| Crystal | System | Functional | Remark | ΔWF upon coating [eV] |
|---|---|---|---|---|
| bare Cu(100) surface | ordered monolayer of the thiol C6H6S (R-SH → RS* + ½ H2, R = phenyl), 5.26 × 10¹⁴ molecules/cm², 2 per cell | rev-vdW-DF2 | this kind of calculation missed its lab check; without the metal adatoms that real thiolates bind; such changes were mostly too negative | -1.61 |